{"formula": "near-interfacial V_O defect with one N atom added, a-HfO2 on a-InGa3Zn2O8", "case": "5.8 Å into the amorphous HfO2 from interface 1", "xc": "TASK", "remark": "one site in one model; includes a wider rearrangement of the stack; the same calculation in HSE06 missed its lab check", "transition level above valence band of amorphous InGa3Zn2O8 (+5/+4) [eV]": 1.39}